* rhombohedral InGaAsBi (R3m, No. 160): DFT (PBEsol) a 4.392 Å, lattice parameter c 21.48 Å, density 6.503 g/cm³, average nearest-neighbor distance 2.573 Å, Bi–neighbour distance averaged over the 4 closest atoms 2.760 Å
* Co4GeSi3 (R3): DFT (PBE) a 6.336 Å, lattice parameter c 7.818 Å
* orthorhombic HfTiGe2Si2 (F222, No. 22), Zr substitutional on Ti, 1-in-6 replacement: r2SCAN meta-GGA a 5.042 Å, lattice parameter b 8.652 Å, lattice parameter c 8.856 Å, average bond length at the dopant site (10 nearest neighbors) 2.851 Å, atomic volume change ΔΩ/Ω_0 1.219 %
* monoclinic ordered Cd0.25Mg0.75F2 (C2/m, No. 12): r2SCAN meta-GGA a 9.306 Å, lattice parameter b 6.342 Å, lattice parameter c 4.794 Å, cell angle beta (conventional cell) 90.84 °
* orthorhombic PtCoCu2Al4 (Pmm2, No. 25): DFT (PBE) a 3.219 Å, lattice parameter b 4.066 Å, lattice parameter c 8.132 Å, density 7.629 g/cm³, average nearest-neighbor distance 2.550 Å, Co–neighbour distance averaged over the 14 closest atoms 2.739 Å
* Mg3MnO4 (Pm-3m), Cr substituting for Mn, 1 in 4: DFT (PBEsol) a 4.257 Å, average bond length at the dopant site (6 nearest neighbors) 2.094 Å, atomic volume change ΔΩ/Ω_0 -0.349 %
* monoclinic In3Al3As5Sb (Cm, No. 8): DFT (PBE) a 14.08 Å, lattice parameter b 4.273 Å, lattice parameter c 12.09 Å, cell angle beta (conventional cell) 115.2 °
* monoclinic ordered Cd0.75Hg0.25Te (Cm, No. 8): DFT (PBEsol) a 17.02 Å, lattice parameter b 4.594 Å, lattice parameter c 7.942 Å, density 6.336 g/cm³, average nearest-neighbor distance 2.812 Å, cell angle beta (conventional cell) 117.8 °